DFT results

Q: What does r2SCAN give for TiSiO₄ (space group Ima2) (at 3 GPa)?
A: The average volume per atom is 16.9 Å³ per atom.

Q: What does PET-OMAD-S (machine-learned potential) give for GeSi₂N₄ (space group Cc) (+1% equibiaxial strain in (010))?
A: The average volume per atom is 10.3 Å³ per atom.